DFT results

According to r2SCAN+rVV10, the reaction Be (adatom) + Al (top layer) → Be (top layer) + Al (adatom) (incorporation of an adatom) on bare AlN(10-10) (1.23 nm² supercell) has a mean Be–host bond length (Be as an adatom) of 2.30 Å and a mean bond length ⟨d(Be–host)⟩ for Be in the first surface layer of 1.68 Å. According to r2SCAN+rVV10, the reaction Be (adatom) + Ga (top layer) → Be (top layer) + Ga (adatom) (incorporation of an adatom) on bare GaN(10-10) (1.32 nm² supercell) has a mean Be–host bond length (Be as an adatom) of 2.28 Å and a mean bond length ⟨d(Be–host)⟩ for Be in the first surface layer of 1.69 Å. According to r2SCAN+rVV10, the reaction Be (adatom) + In (top layer) → Be (top layer) + In (adatom) (incorporation of an adatom) on bare InN(10-10) (1.61 nm² supercell) (remark: a carrier lies partly on the slab's underside) has a mean Be–host bond length (Be as an adatom) of 1.59 Å and a mean bond length ⟨d(Be–host)⟩ for Be in the first surface layer of 1.71 Å.